{"formula": "rutile GeO2", "sg": "P42/mnm", "case": "Hg on Ge's site, net spin 1 μB at charge +1 and 2 μB at charge 0", "xc": "r2SCAN", "remark": "one charge would lose its carrier to a band; the carrier changes its orbital on the way; from an extrapolated curve; such barriers missed their lab check, and real ones can be far lower", "ΔEb for e⁻ capture (Marcus), initial charge state +1 [eV]": 1.20, "non-radiative hole-capture barrier by Marcus theory, starting from charge state 0 [eV]": 0.21}
{"formula": "beta-gallium(III) oxide", "sg": "C2/m, monoclinic", "case": "substitutional Be impurity at the Ga site, Ga sublattice position coordinated by 4 O atoms, mean separation 1.84 Å, total spin magnetization 1 μB (charge state 0), 0 μB (charge state -1)", "xc": "HSE06", "remark": "the carrier changes its orbital on the way; the host also self-traps holes; such barriers missed their lab check, and real ones can be far lower", "non-radiative hole-capture barrier by Marcus theory, starting from charge state -1 [eV]": 0.01}